First-principles data

Ti₂VC in P6₃/mmc by AM05 (remark: doubtful: it includes the strain energy of another functional's geometry) → heat of formation -0.35 eV/atom
Ag₅Cu₄ in I4/mmm, point defect Ni(Cu) (8-fold site), 6.25% Ni substitution by DFT-HSE06 → DOS within ~0.4 eV of E_F 0.259 states/eV per atom